Task: estimate the LDA (rigid bands) result for Br|Si2Ge2|Br with 6×10¹² electrons per cm².
Answer: Stark shift of the band gap -138 meV

Q: What does LDA (rigid bands) give for the Br–Ge₅–NC film with a strain of −2% and hole doping of 25×10¹² cm⁻²?
A: The Stark shift of the band gap is -3 meV and the capacitive equivalent oxide thickness (CET) is 1.52 nm.

Q: What does LDA (rigid bands) give for Br/Si₃/CH3 at an electron density of 1.2×10¹³ cm⁻²?
A: The Stark shift of the band gap is 25 meV and the capacitive equivalent oxide thickness (CET) is 1.48 nm.